DFT results

Task: estimate the DFT-LDA result for Zn13Al2Cd9O24 (space group #157) (pair arrangement: intermediate).
Answer: max. atomic spin moment ms 0.000 Bohr magnetons

Task: estimate the rVV10 result for the SnCoRhTi(110) surface (space group #216) (slab thickness = 6.5 Å) (remark: not the ground state; doubtful).
Answer: max. atomic spin moment ms 0.000 Bohr magnetons

Task: estimate the PBEsol+SOC result for the DyNaSe2(11-20) surface (space group #166) (slab thickness = 4.1 Å).
Answer: max. atomic spin moment ms 4.672 Bohr magnetons and max. abs. orbital moment on a single atom 2.633 Bohr magnetons

Q: What does HSEsol give for a 2D sheet of CrTa2S6 (space group #12) (1 layer thick)?
A: The max. atomic spin moment ms is 2.825 Bohr magnetons.

Q: What does HSE06+D3(BJ) give for VMo2NbSe8 (space group P-6m2)?
A: The max. atomic spin moment ms is 1.192 Bohr magnetons.

Q: What does PBEsol+SOC give for Cs2UBr6 (space group Fm-3m)?
A: The max. atomic spin moment ms is 1.642 Bohr magnetons and the max. abs. orbital moment on a single atom is 3.366 Bohr magnetons.

Task: estimate the HISS result for a (100) film of Sr2RhCuO6 (about 10 Å thick, with N for the outermost O).
Answer: max. atomic spin moment ms 1.383 Bohr magnetons

Task: estimate the DFT-LDA result for OsBaTeO6 (space group #149).
Answer: max. atomic spin moment ms 1.369 Bohr magnetons